Simulation summary

ordered Sn0.5Si0.5O2 (P2) | revPBE+D3(BJ) | volume 14.2 Å³/atom
LiCrAsCl (P3m1) | TPSS | largest spin moment on one atom 3.052 μB
ordered Mg0.5Zn0.5O (P3m1), ε_biax = -1.5% in the (0001) plane | rSCAN | volume 11.6 Å³/atom
InSe, sheet, +1.2% uniaxial strain in its plane, at right angles to a shortest lattice vector | GGA-PBEsol (remark: doubtful) | hole mass (harmonic mean over directions) 3.191 m_e